Computed values

Calculations on Y2GaP in Cmcm with r2SCAN meta-GGA yield a shear modulus G of 50 GPa and a modulus of elasticity of 124 GPa.
With r2SCAN meta-GGA, we obtain for Al2NbO5 in P-1, #2 a volume per atom of 11.3 A^3/atom.
Calculations on PdOsS3 in P21/c, #14 with r2SCAN+rVV10 yield a volume per atom of 16.2 A^3/atom.
Calculations on CsS in Cm, #8 with r2SCAN meta-GGA yield a heat of formation of -1.07 eV/atom.